L10 TiGa (P4/mmm) by GGA-PBEsol => compression modulus 130 GPa
In3AlSb2P2 (Amm2) by GGA-PBE => compression modulus 49 GPa
La2Y2Si3 (P-6m2), at 1.5 GPa by r²SCAN => volume 31 Å3/atom
EuCdZnP2 (P3m1) by DFT-LDA (remark: doubtful) => mean density of states in a window of roughly ±0.2 eV centred on EF 0.029 states/eV per atom, spin polarization near EF 89.03 %
Cu2GaAlO4 (P-3m1), +1% uniaxial strain along [11-20] by GGA-PBEsol (remark: without LO-TO splitting) => highest Γ-point phonon frequency 773 cm^-1
TiTaVSi6 (P2) by SCAN => E_form -0.5 eV/atom
InGaAl2Sb4 (P1), Cm order with 54% unlike pairs by PET-OMat-S (machine-learned potential) => volume 32 Å3/atom
Mg2CdHgTe4 (Cm), +1.5% biaxial strain in the (001) plane by MACE-MPA-0 (machine-learned potential) => strain energy per atom 2.276 meV atom⁻¹, avg. in-plane stress (+ = tension) 0.681 GPa
hexagonal InGaO3 (P63/mmc), +1.5% uniaxial strain along [0001] by GGA-PBEsol => lowest optical phonon frequency at Γ (imaginary shown as negative) 81.96 cm^-1, average ε∞ 4.574, directionally averaged long-wavelength refractive index 2.139
PdFe2 (Immm) by EAM (force field) (remark: doubtful: it relaxed to a cell whose proportions differ from the given one's by over 8%) => G_VRH 61.09 GPa, E_Hill 164.6 GPa, νH 0.347, aggregate compressional wave velocity VP 5.197 km/s, transverse sound velocity vt of the polycrystalline aggregate 2.514 km/s, elastic-constant Debye temperature TD 362.5 K
Bi2TeSe (P3m1), +1% biaxial strain in the (0001) plane by PBE+D3(BJ) => strain along the (0001) plane normal -1.194 %
SnGe (F-43m) by WC (remark: doubtful) => mean density of states in a window of roughly ±0.2 eV centred on EF 0.044 states/eV per atom
Ta3VC4 (P2_1/m) by LDA (VWN) => mean density of states in a window of roughly ±0.4 eV centred on EF 0.384 states/eV per atom
Pt2Pd2GeSi3 (Pm) by PET-OMAD-S (machine-learned potential) => G_VRH 59.99 GPa, E_Hill 160.5 GPa
BAs (P6_3/mmc), -3% biaxial strain in the (0001) plane by rev-vdW-DF2 => length of lattice vector a 3.287 angstrom, unit-cell edge length c 7.317 angstrom, density 4.158 g/cm3, average nearest-neighbor distance 1.898 angstrom, shortest center-to-vertex distance in the B coordination polyhedron 1.898 angstrom, distance from B to its farthest first-shell neighbor 1.898 angstrom [observed: unstrained BAs (zincblende, F-43m): density 5.22 g/cm³ (300 K)]
K5AgS3 (P-62m) by r2SCAN+rVV10 (remark: doubtful) => mh* (harmonic average over directions) 3.997 m₀
WReO6 (P4/mmm) by GGA-PBE => length of lattice vector a 3.813 angstrom, unit-cell edge length c 7.631 angstrom, density 6.973 g/cm3, average nearest-neighbor distance 1.899 angstrom, distance from Re to its farthest first-shell neighbor 1.907 angstrom
LiCdN (P2_1/c) by GGA-PBEsol => G_VRH 32.20 GPa, E_Hill 83.95 GPa, ω_max(Γ) of the simulation cell 533.0 cm^-1, νH 0.304, aggregate compressional wave velocity VP 4.544 km/s, transverse sound velocity vt of the polycrystalline aggregate 2.413 km/s
Pb2TeS (Cm) by GGA-PBEsol => E_form -0.4 eV/atom
NiB3C (P2_1/c) by GGA-PBE => E_form 0.2 eV/atom
HgCdSeTe (Pmm2), -4.5% biaxial strain in the (010) plane, other dimensions held by HSE => theoretical band gap 0.6 eV
ZnGeTe2 (P4/mmm), on the lattice of ZnCdTe2 by SCAN => mean density of states in a window of roughly ±0.2 eV centred on EF 0.239 states/eV per atom, mean carrier speed at the Fermi energy 5.702 10⁵ m/s
Li2Br3 (R-3c) by GGA-PBE => mean density of states in a window of roughly ±0.2 eV centred on EF 1.040 states/eV per atom
WMoO6, two-dimensional structure by DFT-LDA => mh* (harmonic average over directions) 1.163 m₀